Computed values

crystal  symmetry  case  method  remark  result
Nb2Ru5Co  Pmmm  -  PET-OMat-S (machine-learned potential)  -  ΔHf -0.10 eV/atom
Be2 Cd3 S1 Te4  Cm  +1.5% shear, axes [010] and [100]  DFT-PBEsol  doubtful  mh* (harmonic average over directions) 0.271 m_e